DFT results

Crystal; Space group; System; Method; Calculated band gap Eg [eV]
chalcopyrite CuTlSe₂; -; -; PBE+D3(BJ); 0.00
Cd2ZnCl6; C2/m; -0.8% biaxial strain in the (010) plane; optB86b-vdW; 3.47